## orthorhombic Rh5AgZn6 (#71)
r2SCAN results
partial DOS of Rh 4d states at EF per eV and Rh atom: 0.65
partial DOS of Ag 4d states at EF per eV and Ag atom: 0.058
partial DOS of Zn 3d states at EF per eV and Zn atom: 0.015

## monoclinic Ag2SnF8 (#12)
r2SCAN results
magnetic moment: 0.0 μB/atom

## monoclinic Sr3PtGa3 (#12)
r2SCAN results
average partial charge on strontium by Bader partitioning: 1.32 e
average partial charge on platinum by Bader partitioning: -1.62 e
average partial charge on gallium by Bader partitioning: -0.78 e

## La3SnSi (Cmmm)
r2SCAN results
nearest-neighbour spacing d(Si–Si): 2.45 Å
nearest-neighbour spacing d(Sn–Sn): 3.03 Å
nearest-neighbour La–Si distance: 3.23 Å
nearest-neighbour La–Sn distance: 3.23 Å

## Na2CeBiSe4 (P2/m)
r2SCAN+rVV10 results
Ce-projected spin moment magnitude from a calculation with spin-orbit coupling: 1.00 μ_B
net spin moment with SOC: 0.99 μB per formula unit

## tetragonal Y5Al2Te (#140)
r2SCAN results
partial DOS of Y 4d states at EF per eV and Y atom: 1.14
partial DOS of Al 3p states at EF per eV and Al atom: 0.28
partial DOS of Te 5s states at EF per eV and Te atom: 0.012
partial DOS of Te 5p states at EF per eV and Te atom: 0.053

## Sc6GeAs2Te3 (C2/m)
r2SCAN results
nearest-neighbour Sc–Ge distance: 2.69 Å
nearest-neighbour Sc–As distance: 2.71 Å
nearest-neighbour Sc–Te distance: 2.98 Å

## C15H17O4P (P21)
r2SCAN results
Eg (r2SCAN, no SOC): 3.06 eV

## monoclinic NiPd2Sb4 (#12)
r2SCAN results
heat of formation: -0.3 eV/atom

## Rb2Co(H2P2O7)2·2H2O (P-1)
r2SCAN+U shifted to the HSE06 gap results
absorption threshold for vertical transitions at α = 1 μm⁻¹: 6.34 eV
calculated excess of the optical onset over the energy gap: 1.19 eV
absorption threshold for vertical transitions at α = 10 μm⁻¹: 8.32 eV
direct optical absorption coefficient α at λ = 589 nm: 0.00 per μm
ideal solar cell efficiency for a 0.5 μm thick absorber with direct absorption only: 0.0 %

## Cs2CaPuBr6 (Fm-3m)
r2SCAN+rVV10 shifted to the HSE06 gap results
direct optical absorption coefficient α at λ = 589 nm: 5.3 per μm
ideal solar cell efficiency for a 0.5 μm thick absorber with direct absorption only: 28.7 %

## BaPt4B (P6/mmm)
r2SCAN results
DOS at EF with SOC: 0.35 per eV per atom

## hexagonal Gd3RhAl3Ge2 (#189)
r2SCAN results
plasma energy: 2.44 eV
RMS Fermi velocity: 3.92 ×10⁵ m/s
interconnect figure of merit ρλ: 35.0 ×10⁻¹⁶ Ω m²
lowest plasma frequency ωp: 2.40 eV
largest principal value of ωp: 2.53 eV
product of bulk resistivity and mean free path (ρ0λ) along the optimal axis: 28.3 ×10⁻¹⁶ Ω m²

## Cr2FeC2 (Cmcm)
r2SCAN results
average volume per atom: 9 A^3/atom

## tetragonal Mg6Rh2Cu (#136)
r2SCAN results
bulk modulus B: 77 GPa

## monoclinic EuHfO3Cl (#12)
r2SCAN results
b-axis hole effective mass: 3.3 m_e
hole effective mass at 19 degrees from the direction perpendicular to the ab plane: 4.4 m_e
hole mass 19° off the a-axis: 11 m_e

## trigonal SrMg2FeH8 (#164)
r2SCAN shifted to the HSE06 gap results
RI (long-wavelength limit): 1.94
electronic contribution to the dielectric constant: 3.76
real part of the complex refractive index at 589 nm: 1.98
Δn(λ → ∞): 0.022
optical birefringence at 589 nm: 0.022
constringence: 31

## HfZr2Sn2 (P4/mbm)
r2SCAN results
mean Bader basin volume V_Bader of Hf: 21.1 Å^3
mean Bader basin volume V_Bader of Zr: 17.5 Å^3
mean Bader basin volume V_Bader of Sn: 28.3 Å^3

## CaAg2Au9 (R-3m)
r2SCAN results
absorptive part of the interband relative permittivity at 3 eV: 8.4
absorptive part of the interband relative permittivity at 5 eV: 4.4

## rhombohedral KNa2GdBr6 (#146)
r2SCAN+rVV10 results
band center ε_4p − E_VBM of occupied Br states: -0.96 eV

## orthorhombic Sc3TeSe2 (#71)
r2SCAN results
bulk modulus B: 79 GPa

## monoclinic Zr(PO4)F (#15)
r2SCAN + SOC results
r2SCAN band gap with spin-orbit coupling: 4.92 eV

## trigonal Cs3KRu2O8 (#164)
r2SCAN results
Vzz at the K nucleus: -1.30 ×10²¹ V/m²
EFG asymmetry (K): 0.01
magnitude of the K quadrupole coupling constant: 1.89 MHz
K NQR frequency ν_NQR (highest line): 0.946 MHz
Vzz at the Ru nucleus: 1.22 ×10²¹ V/m²
EFG asymmetry (Ru): 0.02

## monoclinic NaPbMnCl6 (#5)
r2SCAN+U+rVV10 results
energy separation between the spin-up and spin-down valence band maxima: 0.18 eV
opposite-spin CBM relative to the overall CBM: 2.67 eV

## tetragonal HoAu2 (#139)
r2SCAN results
heat of formation: -1.0 eV/atom

## cubic PdGa2 (#225)
r2SCAN results
nearest-neighbour Pd–Ga distance: 2.56 Å

## orthorhombic RbWSbO6 (#46)
r2SCAN results
Vzz at the Rb nucleus: -1.43 ×10²¹ V/m²
EFG asymmetry (Rb): 0.15
magnitude of the Rb quadrupole coupling constant: 4.61 MHz
Rb NQR frequency ν_NQR (highest line): 2.31 MHz
Vzz at the W nucleus: 27.4 ×10²¹ V/m²
EFG asymmetry (W): 0.25

## triclinic K4Bi2O5 (#2)
r2SCAN results
modulus of rigidity (G): 16.8 GPa
E-modulus: 42.7 GPa
Poisson's ratio (μ): 0.27
ρ: 4.79 g/cm3
hydrostatic bulk modulus: 30.0 GPa
AU: 0.39

## trigonal Zr10Sn7 (#162)
r2SCAN results
DOS at EF with SOC: 0.55 per eV per atom

## trigonal LaAgCdAs2 (#156)
r2SCAN results
heat of formation: -0.8 eV/atom

## Ti2VAuN (P4/mmm)
r2SCAN results
Ti 3d orbital occupancy per atom: 2.8
centroid of the occupied Ti 3d PDOS (EF = 0): -2.35 eV
V 3d orbital occupancy per atom: 3.8
centroid of the occupied V 3d PDOS (EF = 0): -1.94 eV
Au 5d orbital occupancy per atom: 9.5
centroid of the occupied Au 5d PDOS (EF = 0): -5.33 eV

## monoclinic Hf3O3N2 (#8)
r2SCAN results
conduction-band effective mass: 1.10 m_e